Calculated properties

When CdSbO$_2$F (space group P2$_1$/m) is calculated with SevenNet-0+D3(BJ) (machine-learned potential) (remark: doubtful: the cell is unstable against strain in DFT), the bulk modulus is 52 GPa.

When the (100) surface plane of MgIrP (space group Pnma) (6.4 Å thick film) is calculated with MGGAC, the density of states within about 0.2 eV of the Fermi level is 0.471 states/eV per atom.

When Rb$_5$CuBiSb (space group R3m) is calculated with DFT-PBEsol, the volume is 39.8 Å³/atom.

When the (10$\bar{1}$0) surface plane of layered LiMoO$_2$ (space group R$\bar{3}$m) (8.0 Å thick film) is calculated with PET-MAD-S 1.6 (machine-learned potential), the surface energy is 1.61 J/m2.